Simulation summary

At the PBEsol ΔSCF on r2SCAN+rVV10 geometries level, a Hf atom (in C8H25HfN4; bonded to 4 N, and to 2 O of the surface) of reacted Hf(NMe2)4 (turned into C8H25HfN4 (with H from the slab, on Hf and O)) on surface-hydroxylated m-HfO<sub>2</sub>(001) (7.6 OH_br/nm²) (coverage = 0.95/nm2) (remark: not checked against measurements; other products may be lower; less sure for a transition metal in a compound) shows a Hf 4f7/2 binding energy shift relative to Hf bonded to 4 N in gas-phase Hf(NMe2)4 of 0.80 eV.